Ba1 La2 O4(311) surface (Fd-3m) / r2SCAN / surface energy σ 0.83 J m⁻²
N1 O3 Ta1 Ti1(10-1) surface (P2_1) / r2SCAN / surface energy σ 1.31 J m⁻²
Ir5 Li3 Ni1 Zn1(101) surface (Cm), no spin / PBEsol / surface energy σ 2.02 J m⁻²
Bi1 Pt1 Rh3 Te3 Y4(01-12) surface (R3m) / r²SCAN+rVV10 (remark: may be polar) / surface energy σ 1.22 J m⁻²
BPH4 (P31), (10-10) surface / r²SCAN+rVV10 / surface energy σ 0.08 J m⁻²
B8 beryllium telluride(10-10) surface / r²SCAN+rVV10 (remark: perhaps lowered by a distortion) / surface energy σ 0.30 J m⁻²
B6 Sc2 W1(041) surface (Pbam) / r2SCAN / surface energy σ 2.51 J m⁻²
IrBO3 (P63/m), (11-21) surface / r2SCAN (remark: may be polar) / surface energy σ 1.26 J m⁻²